Simulation summary

At the r2SCAN+rVV10 level, trigonal Bi2Sn2Te5 in P-3m1 shows a monolayer EA of 4.87 eV, a layer thickness between outermost atomic planes of 15.38 Å, a strain ε of the layer when freed from the bulk of -0.6 %, a layer-to-layer distance in the crystal of 18.20 Å and a shortest interatomic distance between layers of 3.91 Å.
According to r2SCAN meta-GGA, a single aluminum impurity atom in monoclinic Ru2Y5 in C2/c (remark: it replaces Y; with a chemical potential of -0.26 eV for the replaced atom) has a solution energy relative to the elemental solute of -0.30 eV.
According to r2SCAN meta-GGA, tetragonal Au4Mn in I4/m has a DOS at E_F with SOC of 0.29 per eV per atom.
At the r2SCAN meta-GGA level, a (110) slab of K2NiF4-type calcium orthosilicate (terminated by half a layer of O over Ca2SiO2) shows a specific surface energy of 1.2 J/m².
According to HSE06 hybrid DFT, a nitrogen–silicon divacancy (V_N–V_Si) in sinoite (disilicon dinitride oxide) (remark: v_N–v_Si can rearrange into a lower defect; v_N can rearrange into a lower defect; v_Si can rearrange into a lower defect) has an E_b (energy cost of separating the pair) for V_N^{•} + V_Si^{×} ⇌ (V_N-V_Si)^{•} of 2.75 eV and an E_b (energy cost of separating the pair) for V_N^{•} + V_Si′ ⇌ (V_N-V_Si)^{×} of 4.68 eV.
According to HSE06 hybrid DFT, a (201) slab of orthorhombic BaGa2Sb2 in Pnma (terminated by Sb over Ba and Ga, from the bulk band edges) has a valence band maximum below the vacuum level of 3.9 eV.
At the r2SCAN meta-GGA level, a (011) slab of orthorhombic Al2Y3Zn9 in Immm (terminated by half a layer of Zn over Zn and YZnAl) shows an E_vac − E_F of 4.1 eV.
According to r2SCAN meta-GGA, a single silver impurity atom in tetragonal Ge3NiSr in I4mm (remark: it replaces Ni; with a chemical potential of -0.6 eV for the replaced atom) has a solution energy relative to the elemental solute of 0.38 eV.